Relaxed structures from a DFT study of a Si dangling bond (backed by three Si) near the interface of HfO2 on Si(001)

They can include metastable forms and reference structures, such as a clean host or a free molecule. Learned potentials proposed many of the starting structures, and made any amorphous part.

A reaction's end (H4Hf39O90Si104, charge -1, net moment 1 μB), relaxed in r2SCAN:
237
Lattice="10.8885 0 0 0 10.8885 0 -0.3885 -0.5417 31.6355" pbc="T T T"
O 1.296 9.303 0.166
Si 7.613 2.824 0.344
O 1.157 4.118 0.252
Si 7.628 8.384 0.369
Si 0.15 10.458 0.4
Si 5.341 10.692 0.44
Si 2.37 3.049 0.521
Si 10.826 5.146 0.653
Si 2.359 8.177 0.702
Si 5.554 5.22 0.75
H 6.575 3.947 0.902
Si 1.221 1.287 1.676
Si 9.309 9.465 1.692
Si 6.554 1.314 1.821
Si 9.223 3.913 1.813
Si 6.692 6.841 1.921
Si 3.9 9.472 1.875
Si 3.887 4.077 1.957
Si 1.099 6.705 1.977
Si 7.986 -0.051 3.121
Si 10.684 2.581 3.115
Si 2.533 -0.009 3.175
Si 8.023 5.388 3.231
Si 10.6 8.126 3.199
Si 5.223 2.641 3.252
Si 2.535 5.429 3.31
Si 5.25 8.129 3.259
Si 9.338 1.278 4.537
Si 1.143 3.98 4.535
Si 1.134 9.499 4.52
Si 3.865 1.304 4.608
Si 6.607 4.038 4.566
Si 3.893 6.782 4.64
Si 9.341 6.751 4.615
Si 6.648 9.501 4.552
Si 10.681 -0.06 5.923
Si 5.27 -0.048 5.922
Si 2.504 2.668 5.943
Si 7.989 2.665 5.9
Si 10.723 5.378 5.922
Si 7.969 8.123 5.934
Si 2.498 8.152 5.925
Si 5.255 5.391 5.955
Si 1.148 1.305 7.291
Si 6.626 1.314 7.292
Si 3.88 4.03 7.309
Si 9.347 4.028 7.27
Si 1.178 6.751 7.302
Si 6.617 6.77 7.297
Si 3.892 9.486 7.277
Si 9.334 9.471 7.307
Si 2.536 -0.042 8.62
Si 10.698 2.681 8.641
Si 8 5.408 8.614
Si 5.24 8.119 8.638
Si 7.976 -0.05 8.664
Si 5.26 2.67 8.654
Si 2.54 5.401 8.676
Si 10.696 8.109 8.658
Si 3.874 1.304 10.007
Si 9.349 1.329 10.009
Si 1.166 4.028 10.031
Si 6.643 4.066 9.975
Si 9.343 6.737 10.024
Si 3.919 6.76 10.034
Si 1.199 9.482 9.989
Si 6.587 9.474 10.018
Si 10.746 -0.024 11.328
Si 8.006 2.733 11.334
Si 7.937 8.075 11.349
Si 5.217 -0.048 11.371
Si 2.533 2.662 11.384
Si 5.294 5.384 11.368
Si 10.716 5.397 11.398
Si 2.552 8.134 11.359
Si 6.571 1.415 12.62
Si 9.346 9.479 12.581
Si 3.932 4.014 12.717
Si 1.241 6.75 12.726
Si 1.186 1.308 12.785
Si 9.359 4.045 12.784
Si 6.617 6.715 12.797
Si 3.875 9.472 12.783
Si 7.983 0.035 13.787
Si 10.685 8.135 13.937
Si 5.265 2.682 14.12
Si 2.648 5.397 14.081
Si 5.217 8.073 14.128
Si 2.537 -0.04 14.18
Si -0.128 2.715 14.156
Si 7.993 5.361 14.189
Si 6.679 9.589 15.139
Si 9.234 1.309 15.286
Si 9.469 6.759 15.396
Si 1.111 9.409 15.413
Si 1.313 4.083 15.509
Si 3.96 1.292 15.559
Si 6.591 4.013 15.591
Si 3.924 6.708 15.627
Si 8.12 8.343 16.411
Si 10.328 10.598 16.541
Si 1.984 7.61 16.637
Si 5.557 -0.021 16.737
Si 0.339 5.862 16.698
Si 7.68 2.285 16.765
Si 2.918 2.96 16.882
Si 5.15 5.197 17.093
O 9.18 9.486 17.196
O 6.637 1.102 17.325
O 6.999 7.649 17.328
O 4.04 4.011 17.579
O 10.6 0.422 18.011
H 8.383 2.833 17.954
H 2.177 8.047 18.04
O 5.017 9.887 17.966
O -0.019 5.416 18.216
O 2.362 2.329 18.291
O 5.743 5.755 18.525
Hf 5.983 8.004 19.014
Hf 9.233 10.236 19.295
Hf 0.999 1.401 19.449
O 7.717 8.993 19.408
O 1.684 10.302 19.546
O 3.919 7.899 19.581
Hf 3.691 10.009 19.701
O 10.583 2.846 19.785
O 8.092 0.905 19.884
O 4.337 1.074 19.931
O 8.589 6.161 19.854
O 5.978 3.022 20.037
Hf 10.125 4.869 19.96
Hf 3.941 3.18 20.184
O 10.116 8.757 20.309
Hf 6.835 4.968 20.435
O 2.489 4.575 20.48
O 8.511 3.785 20.647
O 5.495 9.746 20.634
O 6.521 7.135 20.734
O 10.494 0.387 20.779
Hf 6.254 0.914 20.775
O 4.823 5.075 21.05
O 2.091 1.983 21.063
Hf 3.355 6.636 21.138
Hf 8.381 7.862 21.168
Hf 9.221 2.021 21.376
O 0.354 5.294 21.543
Hf 0.87 9.599 21.477
O 1.533 7.663 21.577
O 2.964 10.085 21.637
O 7.633 9.915 21.892
O 7.325 1.956 22.189
O 4.051 2.901 22.231
Hf 1.675 3.826 22.277
O 4.435 7.686 22.338
O 9.152 6.375 22.423
O 6.912 4.96 22.492
O -0.214 2.842 22.559
O 5.256 0.496 22.651
Hf 3.209 0.888 22.742
Hf 5.707 9.142 22.763
O 3.049 5.451 22.935
O 10.208 8.761 22.862
Hf 0.177 6.787 22.999
Hf 5.028 4.544 23.217
O 7.423 7.98 23.245
O 1.096 -0.216 23.26
O 9.241 0.786 23.403
O 2.054 2.284 23.682
Hf 8.637 9.774 23.717
Hf 7.853 6.027 24.018
Hf 0.225 1.503 24.092
Hf 6.805 1.508 24.102
O 0.881 5.064 24.064
O 1.661 7.755 24.344
O 5.991 3.263 24.405
O 6.697 10.379 24.434
O 3.33 -0.221 24.5
O 5.746 6.011 24.514
O 9.958 6.678 24.843
O 4.989 8.622 24.769
Hf 2.636 6.016 24.953
O 3.686 4.266 25.102
O 8.569 4.441 25.223
Hf 1.688 9.603 25.271
O 0.272 2.885 25.548
O 5.16 1.357 25.623
O 8.882 9.638 25.711
O 0.752 0.425 25.798
O 8.019 1.541 25.771
Hf 10.543 4.832 25.776
O 7.676 7.067 25.842
Hf 4.798 10.301 25.93
Hf 5.698 7.276 26.096
Hf 4.415 3.022 26.418
O 3.681 6.872 26.483
O 1.437 5.694 26.557
Hf 9.437 7.796 26.573
O 0.377 8.733 26.729
O 3.069 9.534 26.801
Hf 7.834 3.307 26.862
O 5.975 4.208 26.914
O 6.251 9.206 27.063
Hf 8.044 -0.125 27.328
O 2.547 2.709 27.349
Hf 0.509 1.848 27.366
O 9.806 3.411 27.371
O 9.92 6.019 27.519
O 9.852 0.52 27.867
O 4.549 0.334 27.988
O 7.149 1.712 28.039
Hf 2.388 6.713 28.13
O 6.139 6.734 28.112
O 8.94 8.921 28.218
O 1.464 0.252 28.562
O 3.715 5.295 28.64
Hf -0.029 9.737 28.694
O 4.781 2.966 28.792
O 7.852 4.351 28.757
Hf 3.165 9.99 28.847
Hf 5.894 4.897 28.901
Hf 10.142 4.659 29.03
O 1.663 8.497 29.014
O 0.572 3.006 29.09
O 6.97 -0.45 29.204
Hf 2.549 3.642 29.157
O 1.249 5.399 29.191
O 4.356 8.411 29.205
Hf 6.342 8.486 29.179
Hf 5.736 1.204 29.347
O 7.465 7.337 30.482
O 10.226 10.247 30.517
O 4.414 -0.063 30.646
O 2.789 2.441 30.746
O 5.253 4.944 30.816
O 9.785 5.146 30.913
H 2.631 6.957 31.183
O 6.065 9.001 31.561

A reaction's end (H4Hf39O90Si104, charge -1, net moment 1 μB), relaxed in r2SCAN:
237
Lattice="10.8885 0 0 0 10.8885 0 -0.3885 -0.5417 31.6355" pbc="T T T"
O 1.334 9.342 0.158
O 1.198 4.143 0.269
Si 7.639 8.376 0.385
Si 0.165 10.474 0.404
Si 5.361 10.705 0.432
Si 2.411 3.068 0.546
Si 7.447 3.172 0.74
Si 5.832 4.968 0.725
Si 10.874 5.183 0.655
Si 2.395 8.214 0.697
Si 1.24 1.308 1.683
Si 9.329 9.471 1.696
Si 6.537 1.329 1.849
Si 9.309 4.02 1.929
Si 3.979 4.1 1.933
Si 6.698 6.789 1.9
Si 3.931 9.496 1.887
Si 1.143 6.74 1.977
Si 8.017 -0.026 3.118
Si 2.554 0.011 3.185
Si 10.73 2.597 3.153
Si 5.286 8.118 3.237
Si 10.63 8.146 3.209
Si 5.22 2.652 3.291
Si 2.591 5.436 3.281
Si 8.055 5.465 3.302
Si 1.196 4.009 4.542
Si 1.159 9.517 4.531
Si 6.67 9.509 4.539
Si 3.877 1.31 4.641
Si 9.36 1.296 4.552
Si 6.632 4.057 4.584
Si 3.917 6.798 4.636
Si 9.386 6.798 4.666
Si 5.295 -0.048 5.929
Si 10.702 -0.043 5.936
Si 8.011 2.681 5.916
Si 10.763 5.393 5.938
Si 2.523 8.162 5.931
Si 2.529 2.689 5.966
Si 5.274 5.411 5.964
Si 7.991 8.162 5.957
Si 1.165 1.324 7.304
Si 6.645 1.323 7.3
Si 3.906 4.049 7.327
Si 9.374 4.044 7.28
Si 1.208 6.767 7.319
Si 6.638 6.79 7.305
Si 3.915 9.494 7.287
Si 9.355 9.498 7.33
Si 2.555 -0.03 8.627
Si 8.021 5.423 8.621
Si 7.993 -0.03 8.684
Si 5.281 2.68 8.665
Si 10.714 2.695 8.658
Si 2.562 5.415 8.696
Si 5.259 8.129 8.654
Si 10.716 8.122 8.67
Si 3.889 1.316 10.016
Si 9.364 1.346 10.027
Si 1.183 4.041 10.045
Si 6.663 4.079 9.982
Si 9.361 6.75 10.035
Si 1.216 9.495 9.999
Si 6.603 9.487 10.032
Si 3.938 6.772 10.051
Si -0.129 -0.014 11.338
Si 8.018 2.747 11.348
Si 5.228 -0.038 11.382
Si 2.547 2.671 11.395
Si 5.311 5.391 11.379
Si 10.729 5.408 11.41
Si 2.565 8.144 11.371
Si 7.951 8.084 11.36
Si 6.58 1.427 12.629
Si 9.358 9.489 12.59
Si 3.945 4.022 12.727
Si 1.253 6.759 12.737
Si 1.197 1.318 12.795
Si 9.371 4.056 12.796
Si 6.631 6.723 12.808
Si 3.885 9.482 12.793
Si 7.99 0.043 13.79
Si 10.694 8.141 13.943
Si 5.272 2.688 14.129
Si 2.659 5.403 14.088
Si 5.225 8.078 14.135
Si 2.544 -0.033 14.188
Si -0.12 2.721 14.164
Si 8.002 5.367 14.2
Si 6.684 9.598 15.14
Si 9.237 1.316 15.29
Si 9.477 6.766 15.401
Si 1.116 9.416 15.418
Si 1.32 4.091 15.515
Si 3.964 1.298 15.567
Si 6.597 4.017 15.599
Si 3.931 6.714 15.634
Si 8.12 8.345 16.409
Si 10.328 10.6 16.537
Si 1.989 7.616 16.639
Si 5.559 -0.019 16.739
Si 0.345 5.869 16.701
Si 7.683 2.286 16.771
Si 2.92 2.964 16.888
Si 5.153 5.198 17.095
O 9.18 9.487 17.196
O 6.639 1.103 17.333
O 6.997 7.649 17.325
O 4.043 4.013 17.591
O 10.594 0.425 18.01
H 8.386 2.832 17.961
H 2.179 8.056 18.04
O 5.015 9.885 17.965
O -0.017 5.419 18.218
O 2.365 2.335 18.302
O 5.747 5.755 18.527
Hf 5.978 8.001 19.008
Hf 9.226 10.231 19.288
Hf 0.99 1.396 19.443
O 7.711 8.989 19.406
O 1.674 10.297 19.539
O 3.911 7.891 19.576
Hf 3.679 9.998 19.692
O 10.574 2.841 19.781
O 8.579 6.158 19.848
O 8.082 0.897 19.878
O 4.32 1.065 19.929
O 5.964 3.015 20.029
Hf 10.116 4.864 19.952
Hf 3.926 3.173 20.166
O 10.109 8.75 20.3
Hf 6.823 4.965 20.424
O 2.473 4.565 20.475
O 8.497 3.779 20.635
O 5.483 9.739 20.627
O 6.513 7.135 20.735
O 10.484 0.381 20.775
Hf 6.241 0.911 20.762
O 4.809 5.068 21.037
O 2.076 1.971 21.062
Hf 3.337 6.624 21.126
Hf 8.376 7.854 21.163
Hf 9.209 2.017 21.365
O 0.341 5.282 21.539
Hf 0.857 9.588 21.469
O 1.517 7.652 21.573
O 2.95 10.075 21.63
O 7.62 9.903 21.889
O 7.313 1.95 22.175
O 4.032 2.895 22.219
Hf 1.663 3.813 22.271
O 4.419 7.673 22.326
O 9.137 6.36 22.418
O 6.896 4.955 22.481
O 5.244 0.49 22.641
O -0.227 2.83 22.554
Hf 3.199 0.881 22.727
Hf 5.696 9.124 22.743
O 3.033 5.441 22.927
O 10.186 8.745 22.852
Hf 0.161 6.772 22.993
Hf 5.013 4.534 23.204
O 7.41 7.968 23.243
O 1.071 -0.239 23.259
O 9.218 0.776 23.402
O 2.039 2.266 23.677
Hf 8.62 9.761 23.712
Hf 7.833 6.015 24.011
Hf 0.209 1.488 24.083
Hf 6.79 1.496 24.085
O 0.864 5.05 24.058
O 1.643 7.738 24.341
O 5.982 3.251 24.383
O 6.669 10.364 24.429
O 3.308 -0.239 24.485
O 5.725 5.996 24.51
O 9.939 6.664 24.839
O 4.967 8.596 24.753
Hf 2.62 5.999 24.944
O 3.664 4.245 25.089
O 8.547 4.426 25.213
Hf 1.664 9.589 25.257
O 0.253 2.869 25.538
O 5.137 1.347 25.599
O 8.858 9.622 25.705
O 0.732 0.41 25.793
O 7.995 1.521 25.767
Hf 10.519 4.813 25.766
O 7.655 7.05 25.839
Hf 4.79 10.283 25.889
Hf 5.678 7.262 26.093
Hf 4.384 3.002 26.407
O 1.416 5.668 26.546
O 3.665 6.837 26.488
Hf 9.415 7.78 26.568
O 0.351 8.72 26.722
O 3.059 9.499 26.781
Hf 7.805 3.291 26.851
O 5.946 4.188 26.895
O 6.233 9.204 27.05
Hf 8.013 -0.132 27.313
O 2.514 2.699 27.346
Hf 0.485 1.833 27.358
O 9.782 3.389 27.358
O 9.898 6 27.512
O 4.504 0.327 27.944
O 9.825 0.502 27.864
O 7.107 1.704 28.027
Hf 2.345 6.673 28.119
O 6.123 6.735 28.112
O 8.905 8.904 28.216
O 1.441 0.227 28.549
O 7.833 4.329 28.743
O 3.684 5.289 28.679
Hf -0.064 9.727 28.692
O 4.741 2.953 28.769
Hf 3.13 9.937 28.806
Hf 5.863 4.891 28.885
Hf 10.099 4.633 29.024
O 1.645 8.467 28.993
O 0.536 2.98 29.093
O 6.941 -0.445 29.192
Hf 2.512 3.622 29.163
O 1.209 5.373 29.182
O 4.376 8.437 29.234
Hf 6.362 8.479 29.184
Hf 5.644 1.168 29.286
O 7.488 7.354 30.49
O 10.221 10.24 30.519
O 4.432 -0.038 30.646
O 2.784 2.428 30.743
O 5.371 4.861 30.801
H 7.259 2.289 30.892
O 9.782 5.117 30.917
H 2.659 6.994 31.175
O 6.086 9.012 31.573

A reaction's end (H4Hf39O90Si104, charge -1, net moment 1 μB), relaxed in r2SCAN:
237
Lattice="10.8885 0 0 0 10.8885 0 -0.3885 -0.5417 31.6355" pbc="T T T"
O 1.303 9.328 0.173
Si 7.447 3.148 0.324
O 1.191 4.151 0.26
Si 7.619 8.352 0.38
Si 0.142 10.471 0.399
Si 5.332 10.67 0.408
Si 2.395 3.065 0.534
Si 10.868 5.192 0.64
Si 5.83 4.928 0.734
Si 2.372 8.206 0.7
Si 1.21 1.308 1.669
H 7.707 2.23 1.65
Si 9.298 9.463 1.688
Si 9.237 4.019 1.812
Si 6.424 1.254 1.93
Si 3.953 4.096 1.928
Si 6.668 6.773 1.894
Si 3.907 9.491 1.899
Si 1.124 6.736 1.989
Si 10.661 2.604 3.092
Si 2.52 0.013 3.179
Si 5.257 8.095 3.236
Si 10.601 8.142 3.206
Si 7.976 10.807 3.151
Si 5.172 2.67 3.313
Si 2.563 5.421 3.284
Si 8.036 5.439 3.262
Si 9.328 1.293 4.532
Si 1.144 3.992 4.515
Si 1.133 9.511 4.526
Si 3.841 1.299 4.644
Si 6.622 4.053 4.578
Si 3.887 6.783 4.637
Si 9.357 6.775 4.646
Si 6.628 9.469 4.562
Si 5.263 -0.059 5.93
Si 10.674 -0.045 5.92
Si 7.987 2.669 5.909
Si 10.736 5.382 5.925
Si 2.497 8.155 5.925
Si 2.483 2.681 5.952
Si 5.254 5.399 5.956
Si 7.97 8.132 5.956
Si 1.135 1.314 7.299
Si 6.621 1.313 7.293
Si 3.876 4.038 7.31
Si 9.351 4.034 7.271
Si 1.182 6.756 7.308
Si 6.614 6.772 7.306
Si 3.887 9.483 7.286
Si 9.332 9.488 7.315
Si 2.53 -0.037 8.621
Si 8.001 5.41 8.617
Si 5.237 8.121 8.647
Si 7.973 -0.041 8.673
Si 5.254 2.672 8.652
Si 10.691 2.688 8.652
Si 2.542 5.408 8.683
Si 10.695 8.115 8.658
Si 3.869 1.308 10.008
Si 9.344 1.337 10.018
Si 1.165 4.034 10.035
Si 6.64 4.068 9.974
Si 9.341 6.742 10.025
Si 3.919 6.763 10.043
Si 1.196 9.486 9.991
Si 6.585 9.479 10.023
Si 10.743 -0.019 11.331
Si 8 2.74 11.34
Si 5.213 -0.044 11.373
Si 2.531 2.666 11.387
Si 5.294 5.385 11.372
Si 10.714 5.403 11.4
Si 2.549 8.139 11.363
Si 7.935 8.078 11.352
Si 6.566 1.419 12.623
Si 9.344 9.482 12.583
Si 3.93 4.017 12.721
Si 1.238 6.755 12.729
Si 1.183 1.313 12.787
Si 9.356 4.05 12.787
Si 6.617 6.718 12.8
Si 3.873 9.476 12.785
Si 7.981 0.039 13.789
Si 10.683 8.138 13.94
Si 5.263 2.685 14.124
Si 2.647 5.401 14.083
Si 5.215 8.076 14.13
Si 2.535 -0.036 14.182
Si -0.131 2.719 14.157
Si 7.992 5.365 14.193
Si 6.678 9.592 15.139
Si 9.232 1.313 15.288
Si 9.469 6.762 15.399
Si 1.11 9.412 15.414
Si 1.312 4.086 15.511
Si 3.958 1.295 15.561
Si 6.59 4.015 15.594
Si 3.923 6.712 15.629
Si 8.118 8.345 16.412
Si 10.326 10.6 16.54
Si 1.984 7.614 16.639
Si 5.555 -0.019 16.738
Si 0.34 5.865 16.701
Si 7.679 2.287 16.769
Si 2.917 2.962 16.883
Si 5.149 5.198 17.094
O 9.179 9.487 17.195
O 6.634 1.104 17.327
O 6.995 7.65 17.326
O 4.039 4.012 17.58
O 10.599 0.423 18.01
H 8.38 2.834 17.958
H 2.175 8.053 18.041
O 5.015 9.887 17.964
O -0.015 5.417 18.218
O 2.363 2.329 18.292
O 5.745 5.755 18.525
Hf 5.983 8.003 19.015
Hf 9.234 10.233 19.293
Hf 1 1.398 19.448
O 7.72 8.99 19.406
O 1.683 10.299 19.542
O 3.918 7.895 19.578
Hf 3.689 10.005 19.698
O 10.584 2.844 19.781
O 8.589 6.159 19.849
O 8.093 0.902 19.877
O 4.335 1.069 19.928
O 5.978 3.019 20.03
Hf 10.127 4.866 19.96
Hf 3.941 3.176 20.179
O 10.118 8.753 20.305
Hf 6.835 4.965 20.429
O 2.488 4.57 20.478
O 8.511 3.783 20.642
O 5.495 9.741 20.628
O 6.523 7.133 20.733
O 10.494 0.384 20.778
Hf 6.255 0.91 20.767
O 4.824 5.07 21.044
O 2.09 1.978 21.061
Hf 3.354 6.629 21.135
Hf 8.384 7.857 21.165
Hf 9.222 2.019 21.37
O 0.356 5.288 21.542
Hf 0.87 9.593 21.474
O 1.534 7.658 21.576
O 2.963 10.081 21.634
O 7.634 9.91 21.889
O 7.327 1.951 22.178
O 4.049 2.897 22.225
Hf 1.678 3.82 22.276
O 4.435 7.681 22.332
O 9.155 6.369 22.419
O 6.914 4.96 22.484
O 5.259 0.492 22.644
O -0.213 2.836 22.555
Hf 3.213 0.884 22.736
Hf 5.709 9.135 22.756
O 3.051 5.444 22.933
O 10.206 8.755 22.858
Hf 0.18 6.78 22.997
Hf 5.032 4.538 23.212
O 7.425 7.975 23.241
O 1.093 -0.227 23.26
O 9.234 0.784 23.405
O 2.054 2.275 23.678
Hf 8.636 9.767 23.715
Hf 7.854 6.02 24.013
Hf 0.225 1.496 24.088
Hf 6.811 1.501 24.093
O 0.884 5.057 24.061
O 1.664 7.747 24.344
O 6.005 3.257 24.384
O 6.691 10.371 24.43
O 3.331 -0.226 24.493
O 5.747 6.004 24.511
O 9.96 6.673 24.839
O 4.985 8.611 24.762
Hf 2.641 6.006 24.953
O 3.69 4.254 25.102
O 8.57 4.435 25.216
Hf 1.689 9.597 25.264
O 0.273 2.878 25.541
O 5.162 1.355 25.612
O 8.88 9.634 25.707
O 0.754 0.42 25.795
O 8.014 1.53 25.773
Hf 10.543 4.824 25.77
O 7.677 7.061 25.836
Hf 4.807 10.296 25.915
Hf 5.699 7.27 26.092
Hf 4.409 3.007 26.424
O 3.686 6.853 26.49
O 1.439 5.683 26.554
Hf 9.437 7.791 26.568
O 0.375 8.729 26.724
O 3.075 9.522 26.79
Hf 7.831 3.301 26.856
O 5.974 4.193 26.902
O 6.255 9.205 27.054
Hf 8.04 -0.127 27.325
O 2.535 2.708 27.349
Hf 0.506 1.843 27.363
O 9.807 3.403 27.359
O 9.92 6.013 27.511
O 9.851 0.511 27.863
O 4.548 0.334 27.977
O 7.151 1.712 28.045
Hf 2.382 6.698 28.131
O 6.142 6.735 28.106
O 8.933 8.912 28.215
O 1.462 0.242 28.556
O 7.86 4.343 28.749
O 3.714 5.299 28.683
Hf -0.033 9.731 28.69
O 4.769 2.957 28.768
Hf 3.164 9.977 28.824
Hf 5.887 4.894 28.896
Hf 10.127 4.651 29.021
O 1.666 8.486 29.004
O 0.561 2.997 29.093
O 6.963 -0.45 29.2
Hf 2.538 3.634 29.162
O 1.241 5.388 29.182
O 4.374 8.424 29.216
Hf 6.359 8.479 29.173
Hf 5.726 1.201 29.339
O 7.472 7.34 30.484
O 10.22 10.238 30.511
O 4.413 -0.059 30.643
O 2.786 2.432 30.743
O 5.383 4.862 30.814
O 9.806 5.17 30.903
H 2.643 6.992 31.18
O 6.068 8.995 31.569
